reaction Ru(CH3)Cp(CO)2(g) + 14 H2O(g) → Ru(s) + 8 CO2(g) + 18 H2(g)
functional: CCSD(T) with measured sublimation enthalpies
reaction enthalpy at 298 K: 5.04 eV